When a neutral vanadium vacancy defect in V-Ni-Al compound VNi2Al (space group P4/mmm, #123) (32-atom supercell) is calculated with r2SCAN meta-GGA, the electronic density of states near the Fermi level (within about 0.4 eV) is 0.822 states/eV per atom. When S-site P (site 2 of 2) in Sr5S4Se (space group C2/m, #12) (site fraction 1/12) is calculated with HSE06 hybrid DFT (remark: doubtful: two programs disagree under PBEsol), the maximum atom-resolved spin moment is 0.662 Bohr magnetons.